Formula  Case  Method  Remark  Density of atomic contacts across the interface between film-side N and electrode-side Ru [per nm²]  Minimum d(N–Ru) across the interface (film N, electrode Ru) [Å]  avg. contact length, film N to electrode Ru [Å]  Density of atomic contacts across the interface between film-side Al and electrode-side Ru [per nm²]  Minimum d(Al–Ru) across the interface (film Al, electrode Ru) [Å]  avg. contact length, film Al to electrode Ru [Å]
slab of hexagonal wurtzite AlN(0001) in contact on both sides with the (0001) surface of short-circuited ruthenium electrodes  8 cation planes thick, hcp Ru strained to fit the film, abrupt single-domain model, with 1/3 N added for each outermost cation at its top interface, polarized toward the top interface, at the interface that the polarization points away from  r²SCAN+rVV10  not checked against measurements  12.0  2.17  2.21  16.0  2.81  2.91